DFT results

Calculations on GaAu6Si (#2) with r²SCAN yield a plasma frequency of 5.99 eV, a rms Fermi velocity of 8.85 ×10⁵ m/s, a resistivity times mean free path of 12.8 ×10⁻¹⁶ Ω m², a lowest plasma frequency of 5.63 eV, a highest plasma frequency of 6.51 eV and a resistivity times mean free path along best axis of 10.9 ×10⁻¹⁶ Ω m². Calculations on AuPd3Sr2Si4 (#115) with r²SCAN yield a volume of 18.8 Å³/atom. Calculations on ZnNiMn (#44) with r²SCAN yield a unscreened plasma energy of free electrons of 6.26 eV, a least unscreened plasma energy over polarisations of 5.89 eV, a lowest plasmon of 13.84 eV, a sunlight absorbed by an opaque piece of 42 %, a daylight through a 10 nm film of 30 % and a width of hyperbolic range of 0.00 eV. With r²SCAN, we obtain for Ga2Co3Ta (#164) an absorption of a small sphere in water (400 to 700 nm) of 8.2 μm²/μm³ and an absorption of a small sphere in water (700 to 1350 nm) of 3.2 μm²/μm³. With r²SCAN, we obtain for Ba2AuIn2 (Amm2) a nearest neighbours (Au–In) of 2.88 Å, a nearest neighbours (Ba–Au) of 3.50 Å and a nearest neighbours (Ba–In) of 3.52 Å. With r²SCAN+rVV10, we obtain for TaCs2I4Br2 (#12) an energy above hull of 0.0 meV/atom, a cohesive energy of 3.36 eV/atom, a density of 5.17 g/cm³ and a formation energy with spin-orbit coupling of -1.272 eV/atom. Calculations on Zn3Pt4Mn2 (#12) with r²SCAN yield a largest spin moment within a sphere of 3.99 μB. Calculations on UEr2O6 (#71) with r²SCAN shifted to the HSE06 gap yield a refractive index at 589 nm (along a) of 2.36, a refractive index at 589 nm (along b) of 2.35 and a refractive index at 589 nm (along c) of 2.41. With r²SCAN, we obtain for Fe2USi2 (#139) a mean Bader charge (U) of 1.49 e, a mean Bader charge (Fe) of -0.03 e and a mean Bader charge (Si) of -0.72 e. Calculations on CuNb3C (#63) with r²SCAN yield a mean Bader charge (Nb) of 1.07 e, a mean Bader charge (Cu) of -1.24 e and a mean Bader charge (C) of -1.96 e. With r²SCAN, we obtain for IrCo2 (#12) a mean Bader charge (Co) of 0.26 e and a mean Bader charge (Ir) of -0.52 e. With r²SCAN+rVV10, we obtain for InSn2Bi (Fm-3m) a unscreened plasma energy of free electrons of 10.28 eV, a lowest plasmon of 12.79 eV, a plasmonic quality −ε1/ε2 at 633 nm of 0.96, a sunlight absorbed by an opaque piece of 14 %, a daylight through a 10 nm film of 11 % and a mean interband ε2 from 800 to 2500 nm of 34. Calculations on Ho3CuSnS7 (P63) with HSE (remark: 4f levels left out) yield a calculated least direct gap of 2.51 eV, a calculated band gap with spin-orbit coupling of 2.50 eV and a calculated least direct gap with spin-orbit coupling of 2.50 eV. With r²SCAN, we obtain for Sn4Rh (#152) a mean Bader basin volume (Rh) of 20.5 Å³ and a mean Bader basin volume (Sn) of 24.0 Å³. Calculations on C2H5NaO6P2Zn (#14) with r²SCAN+rVV10 yield a distance to the next valence band of 0.00 eV. Calculations on Ca2AgSb (Fm-3m) with r²SCAN+rVV10 yield an elastic constant (C11) of 88.6 GPa, an elastic constant (C12) of 23.5 GPa and an elastic constant (C44) of 27.8 GPa.